First-principles data

Compound, Symmetry, Theory, Result
Sr2GdInS4, I4/mmm, PBE, E_form -1.7 eV per atom
potassium silver indium telluride (K4AgInTe4), No. 23, r2SCAN+rVV10, magnetic moment 0.0 μB per atom